Simulation summary

At the r2SCAN level, ScPdNiGa (F-43m) shows a heat of formation of -0.70 eV atom⁻¹.